First-principles data

| Compound | System | Method | Remark | Average length of the stretching bonds [angstrom] | Interatomic force constant along the bond axis, from the Cartesian Hessian [eV/Å²] |
|---|---|---|---|---|---|
| a-HfO₂ terminated by OH at an areal density of 6.7 nm⁻² | band of the antisymmetric Hf-O stretch of OH bonded to two Hf (mixed with the Hf-O stretch of O bonded to two Hf; the lower in wavenumber of 2 such; 2 modes per cell) at the reacting site after the step O-HfCl3* + H2O → O-HfCl2(OH)* + HCl (earlier: HfCl4 binds at O-H and loses Cl as HCl), 1.2 nm² per periodic cell | r2SCAN+rVV10 | one small patch, and a learned potential made the glass; the product may have lower forms | 2.148 | 6.9 |